Computed values

At the DFT (PBE) level, Na6MgS4 (sodium magnesium sulfide) in P6_3mc, no. 186 (compare: mixture) shows a volume in PBE of 22.69 Å³ per atom and a formation energy in PBE of -1.159 eV per atom.

According to DFT (PBE), the W-Fe-Al compound WFe4Al3 in Im-3m, no. 229 (compare: mixture) has a volume in PBE of 12.10 Å³ per atom, a formation energy in PBE of -0.306 eV per atom and a largest moment on an atom in PBE of 0.00 μB.

According to DFT (PBE), BaBe(OH)4 in I4cm, no. 108 (compare: mixture) has a volume in PBE of 10.27 Å³ per atom and a formation energy in PBE of -1.729 eV per atom.

According to DFT (PBE), tetragonal MnCuAs (compare: mixture) has a volume in PBE of 14.47 Å³ per atom, a formation energy in PBE of -0.048 eV per atom and a largest moment on an atom in PBE of 3.27 μB.